Computed values

ZnGe2P2 (P1); r2SCAN; density: 4.41 g/cm³; E_coh: 3.40 eV atom⁻¹
lithium hydroxide (P4/nmm); HSE06; calculated smallest direct band-gap energy E_g,dir: 6.04 eV
BaMn3O6 (C2/m); r2SCAN; net magnetization: 0.39 Bohr magnetons per atom
Ba3Sc4O9 (R-3); PBE; net magnetization: 0.00 Bohr magnetons per atom
EuRhIn2 (Cmcm); r2SCAN; mean atomic volume: 22.9 Å³ per atom
CsTi4Sb12 (Im-3); r2SCAN; mean atomic volume: 28.6 Å³ per atom
Ce2Rh6B (Fm-3m), no spin; r2SCAN; K_0: 194 GPa
tricobalt tellurate (R3); HSE06; calculated smallest direct band-gap energy E_g,dir: 2.42 eV